Computed values

Si3Ge:Bi (P-4m2, [Bi] = 7.5×10²⁰ cm⁻³, 6.25% of Ge sites), neutral dopants arranged periodically in an ordered alloy, fixed undoped r2SCAN cell, without spin-orbit interaction; DFT (r2SCAN) (remark: not checked against measurements); doping-induced shift of the lowest level of the split conduction band edge: -0.198 eV; spectral weight of the lowest sublevel of the split CBM: 88 %; dopant-induced shift of the second-lowest CBM sublevel: 0.258 eV; fraction of conduction-band-edge spectral weight in the second lowest of the split levels: 9 %
SiC (polytype 4H, P63mc) with 7.6×10²⁰ cm⁻³ of As impurities at 1.56% occupancy of the Si sublattice, periodic supercell, dopant charge state q = 0, k site next to 4 C, undoped r2SCAN cell parameters, site point group 3m, SOC not included; LAK on r²SCAN geometries (remark: not checked against measurements; another form is close in energy, and other methods may prefer it); doping-induced shift of the lowest level of the split conduction band edge: -0.112 eV; spectral weight of the lowest sublevel of the split CBM: 25 %; dopant-induced shift of the second-lowest CBM sublevel: -0.045 eV; fraction of conduction-band-edge spectral weight in the second lowest of the split levels: 72 %
N-doped SiGe (F-43m, 8.7×10²⁰ cm⁻³, 3.7% of Ge sites substituted), ordered alloy at its undoped r2SCAN lattice constants, regularly spaced neutral dopants with local 3m symmetry, without spin-orbit effects; HSE06 on r²SCAN geometries (remark: not checked against measurements; another form is close in energy, and other methods may prefer it); energy shift upon doping of the lowest majority-spin level of the split conduction band minimum: -0.128 eV; spectral weight carried by the lowest component of the split majority-spin conduction band edge: 56 %; doping-induced shift of the second-lowest majority-spin CBM sublevel: 0.228 eV; spectral weight of the second-lowest level into which the conduction band edge splits (majority spin): 31 %
3C polytype of SiC (F-43m) with aluminum substituting for 6.25% of the carbon at a dopant density of 3.0×10²¹ cm⁻³, neutral dopants in a periodic supercell, undoped r2SCAN lattice parameters, without SOC; TASK on r²SCAN geometries (remark: not checked against measurements; its carriers are neither clearly free nor bound); ΔE on doping of the lowest split CBM level (minority spin): -0.291 eV; spectral wt. (lowest CB-edge sublevel, minority spin): 27 %; shift of the second-lowest minority-spin CBM-derived level upon doping: 0.180 eV; spectral weight of the second-lowest CBM-derived level (minority spin): 66 %
Sb-doped InGaZnO4 (R3m, 25% of Ga sites substituted, 3.1×10²¹ cm⁻³), crystalline, Ga and Zn in distinct layers, ordered neutral dopants, lattice constants fixed at pristine r2SCAN values, SOC neglected; LAK on r²SCAN geometries (remark: not checked against measurements; the conduction band edge is ill-defined); doping-induced shift of the lowest level of the split conduction band edge: -1.281 eV; spectral weight of the lowest sublevel of the split CBM: 63 %; dopant-induced shift of the second-lowest CBM sublevel: 1.240 eV; fraction of conduction-band-edge spectral weight in the second lowest of the split levels: 34 %
InP (F-43m) with C on 6.25% of the In sites (1.2×10²¹ cm⁻³), periodic array of neutral dopants, at the undoped r2SCAN+rVV10 lattice, site symmetry 3m, no spin-orbit coupling; TASK on r²SCAN geometries (remark: not checked against measurements; another form is close in energy, and other methods may prefer it; the conduction band edge is ill-defined); ΔE on doping of the lowest split CBM level (minority spin): -0.623 eV; spectral wt. (lowest CB-edge sublevel, minority spin): 32 %; shift of the second-lowest minority-spin CBM-derived level upon doping: -0.328 eV; spectral weight of the second-lowest CBM-derived level (minority spin): 34 %; shift on doping of the third-lowest level into which the conduction band edge splits (minority spin): 1.054 eV; spectral weight of the third-lowest level into which the conduction band edge splits (minority spin): 23 %
Ge-doped GaAs (F-43m, 6.9×10²⁰ cm⁻³, 3.12% of Ga sites substituted), neutral dopants in a periodic supercell, undoped r2SCAN lattice parameters, without SOC; HSE06 on r²SCAN geometries (remark: not checked against measurements); doping-induced shift of the lowest level of the split conduction band edge: -0.266 eV; spectral weight of the lowest sublevel of the split CBM: 60 %; dopant-induced shift of the second-lowest CBM sublevel: 0.135 eV; fraction of conduction-band-edge spectral weight in the second lowest of the split levels: 38 %
3C polytype of SiC (F-43m) with bismuth substituting for 3.12% of the carbon at a dopant density of 1.5×10²¹ cm⁻³, neutral dopants in a periodic supercell, undoped r2SCAN lattice parameters, without SOC; TASK on r²SCAN geometries (remark: not checked against measurements); doping-induced shift of the lowest level of the split conduction band edge: -0.776 eV; spectral weight of the lowest sublevel of the split CBM: 31 %; dopant-induced shift of the second-lowest CBM sublevel: 0.127 eV; fraction of conduction-band-edge spectral weight in the second lowest of the split levels: 65 %
hexagonal MoS2 (2H, P63/mmc) with 12.5% Re occupancy of the Mo site (2.3×10²¹ Re atoms/cm³), layered bulk, neutral dopants in a periodic supercell, undoped r2SCAN+rVV10 lattice parameters, without SOC; HSE06 on r²SCAN+rVV10 geometries (remark: not checked against measurements); doping-induced shift of the lowest level of the split conduction band edge: -0.264 eV; spectral weight of the lowest sublevel of the split CBM: 43 %; dopant-induced shift of the second-lowest CBM sublevel: -0.119 eV; fraction of conduction-band-edge spectral weight in the second lowest of the split levels: 35 %; energy shift due to doping of the third-lowest-lying level of the split conduction band bottom: -0.065 eV; spectral weight of the third-lowest level into which the conduction band edge splits: 13 %
heavily indium-doped germanium (Fd-3m, 3.12% of sites substituted, 1.4×10²¹ cm⁻³), periodic dopants in charge state q = 0, undoped lattice parameters from r2SCAN, w/o SOC, CB edge taken as Ec(L); LAK on r²SCAN geometries (remark: not checked against measurements); doping-induced shift of the lowest level of the split conduction band edge: 0.047 eV; spectral weight of the lowest sublevel of the split CBM: 72 %; dopant-induced shift of the second-lowest CBM sublevel: 0.369 eV; fraction of conduction-band-edge spectral weight in the second lowest of the split levels: 17 %
Ge (Fd-3m) doped with 1.56 at.% substitutional B (6.8×10²⁰ cm⁻³), periodic dopants in charge state q = 0, undoped lattice parameters from r2SCAN, w/o SOC, CB edge taken as Ec(L); LAK on r²SCAN geometries (remark: not checked against measurements); doping-induced shift of the lowest level of the split conduction band edge: 0.018 eV; spectral weight of the lowest sublevel of the split CBM: 89 %; dopant-induced shift of the second-lowest CBM sublevel: 0.076 eV; fraction of conduction-band-edge spectral weight in the second lowest of the split levels: 9 %
Ge (Fd-3m) doped with 0.781 at.% substitutional Bi (3.4×10²⁰ cm⁻³), periodic dopants in charge state q = 0, undoped lattice parameters from r2SCAN, w/o SOC, CB edge taken as Ec(L); DFT (r2SCAN) (remark: not checked against measurements); doping-induced shift of the lowest level of the split conduction band edge: -0.144 eV; spectral weight of the lowest sublevel of the split CBM: 17 %; dopant-induced shift of the second-lowest CBM sublevel: -0.019 eV; fraction of conduction-band-edge spectral weight in the second lowest of the split levels: 75 %